DFT results

formula; case; method; remark; φ_Bn at the interface where P points from the electrode into the film [eV]; n-type SBH (polarization into the interface) [eV]; p-type Schottky barrier with polarisation pointing away from the interface [eV]; Schottky barrier for holes Φ_Bp (P toward the contact) [eV]
ferroelectric o-phase (Pca21) Hf0.5Zr0.5O2 (111) layer between two grounded Ru (0001) contacts; 6 cation planes thick, ordered alloy, hcp Ru strained to fit the film, abrupt single-domain model, polarization counted from cubic fluorite; r2SCAN+rVV10; the same calculation in HSE06 missed its lab check; 1.82; 2.02; 2.77; 2.56
ferroelectric o-phase (Pca21) Hf0.5Zr0.5O2 (001) layer between two grounded W (110) contacts; 8 cation planes thick, ordered alloy, bcc W strained to fit the film, abrupt single-domain model, polarization counted from cubic fluorite, with 1 O added for each outermost cation at its top interface, polarized toward the top interface; PBEsol on r2SCAN+rVV10 geometries; the same calculation in HSE06 missed its lab check; 1.26; 1.20; 2.77; 2.83
a shorted capacitor of polar (Pca21) Hf0.5Zr0.5O2 (001) between Mo(110) electrodes; 8 cation planes thick, ordered alloy, bcc Mo strained to fit the film, abrupt single-domain model, polarization counted from cubic fluorite, with W in place of all the outermost cations and 1 O added for each outermost cation at its top interface, polarized toward the top interface; spin-polarized r2SCAN+rVV10 on geometries relaxed without spin; the same calculation in HSE06 missed its lab check; 1.65; 1.41; 2.96; 3.20
shorted SrRuO3(001)/BaTiO3(001)/SrRuO3(001) MFM stack (tetragonal P4mm ferroelectric, SrO electrode termination); 17 cation planes thick, ending in TiO2, cubic perovskite SrRuO3 strained to fit the film, abrupt single-domain model, with Hf in place of all the outermost cations at its top interface, polarized toward the top interface; LDA on r2SCAN+rVV10 geometries; "the same calculation in HSE06 missed its lab check; a band edge may be pinned at the Fermi level"; 0.80; 0.10; 0.96; 1.66
MFM capacitor at 0 V (ferroelectric: tetragonal P4mm PbTiO3 (001), both electrodes: Pt (001)); 17 cation planes thick, ending in TiO2, fcc Pt strained to fit the film, abrupt single-domain model, with Hf in place of all the outermost cations at its top interface, polarized toward the top interface; r2SCAN+rVV10; the same calculation in HSE06 missed its lab check; 1.11; 1.72; 0.97; 0.36